Calculated properties

When the (0001) surface of β-MoSi2 [P6222] (6.6 Å film) is calculated with r²SCAN (remark: doubtful: it includes the strain energy of another functional's geometry), the surface energy is 2.15 J/m². When the (110) surface of NbNi2Al [Fm-3m] (6.3 Å film) is calculated with LDA (remark: doubtful: it includes the strain energy of another functional's geometry), the surface energy is 2.49 J/m². When a (110) slab of zircon lutetium vanadate (9.9 Å thick film) is calculated with r²SCAN (remark: doubtful: it includes the strain energy of another functional's geometry), the surface energy is 0.94 J/m². When a (0001) slab of rhombohedral Mo3W [R-3m] (3.7 Å thick film) is calculated with PBEsol (remark: doubtful: it includes the strain energy of another functional's geometry), the surface energy is 3.44 J/m². When a (010) slab of orthorhombic PdHfSi [Pnma] (7.7 Å thick film) is calculated with revPBE (remark: doubtful: it includes the strain energy of another functional's geometry), the surface energy is 2.12 J/m². When the (010) surface of WMo [Cmmm] (11.1 Å film) is calculated with MACE-MPA-0 (machine-learned potential), the surface energy is 3.04 J/m². When a (0001) slab of beta-trigermanium tetranitride (6.2 Å thick film) is calculated with PBE+D3 (remark: doubtful: it includes the strain energy of another functional's geometry), the surface energy is 2.00 J/m². We ran SevenNet-l3i5 (machine-learned potential) on the (10-10) surface of hexagonal Pd2Ge [P-62m] (5.8 Å film) and found that its surface energy is 1.03 J/m².